DFT results

PBEsol on HSE06 geometries gives the vacancy–In complex (VO–InHf) in monoclinic HfO2 [P21/c, no. 14] (charge +2, spin 1/2, on the O site with 3 Hf at a mean 2.08 Å, about C1 symmetry, nucleus: Hf with 7 O at 2.06 to 2.24 Å, 3.38 Å from the atom with the most spin) a spin density integrated over the atom's Voronoi cell of -0.003 electrons.
rev-vdW-DF2//r2SCAN+rVV10 predicts that O2 on the bare GaAs(110) surface (molecularly adsorbed at 0.74 per nm²) (remark: the same calculation in r2SCAN+rVV10 missed its lab check; a bond of the surface opens) has an adsorption energy, defined as E(adsorbate/surface) − E(surface) − E(free adsorbate) of -1.11 eV.
r2SCAN on r2SCAN+rVV10 geometries predicts that wurtzite AlN with a nitrogen vacancy at a 180° domain wall on the (10-10) plane (zigzag polarity inversion boundary (IDB*), -2% biaxial strain normal to [0001], defect charge +1 e, one defect for every 92 Å² of boundary, boundary forced to advance as a plane) (remark: not checked against measurements; uncorrected for its images' field, which can attract the wall) has an energy barrier for the domain wall to step through the defect in the easier direction of 3.243 eV, a domain-wall step barrier through the defect, harder direction of 3.555 eV, an overall migration barrier of the domain wall past the defect in the easier direction of 4.079 eV and a ΔE_barrier for the DW to pass the defect, overall, harder direction of 4.089 eV.
r2SCAN+rVV10 predicts that an unsupported 6-cation-layer (001) slab cleaved from ferroelectric o-ZrO2 (Pca21) (bulk polarization along c, both surfaces with 1 NH3 adsorbed apiece per 27 Å² cell, surface polarity assigned as cleaved) (remark: not checked against measurements; the film left that phase as it relaxed, and what it became depends on the search) has an avg. NH3–cation bond length (NH3 bound to 1 cation, negative polar face) of 2.36 Å, a mean Bader charge of NH3 ligands bound to 1 cation on the face at the negative end of the polarization of 0.07 e, a mean M–(μ_2-O) bond distance on the face with negative bound charge of 1.99 Å, an average partial charge (Bader) of O with cation coordination number 2 at the negative polar surface of -1.25 e, a mean M–(μ_4-O) bond distance on the face with negative bound charge of 2.22 Å and an average partial charge (Bader) of O with cation coordination number 4 at the negative polar surface of -1.38 e.